Computed values

crystal  case  theory  result
AlSb  As dopant on a Sb site (As_Sb), charge-neutral  DFT (r2SCAN)  nearest-neighbor As–Al distance (4 Al atoms) 2.52 Å; As–Al bond-stretching stiffness for each of the 4 Al atoms closest to As 4.5 eV/Å²
corundum (Al2O3)  As dopant on an O site (As_O), net charge -1 e  DFT-PBEsol  nearest-neighbor As–Al distance (2 Al atoms) 2.13 Å; As–Al bond-stretching stiffness for each of the 2 Al atoms closest to As 20.2 eV/Å²; d(As–Al) for the 3rd–4th nearest Al atoms 2.22 Å; k_stretch(As–Al) for the 3rd–4th nearest Al 14.1 eV/Å²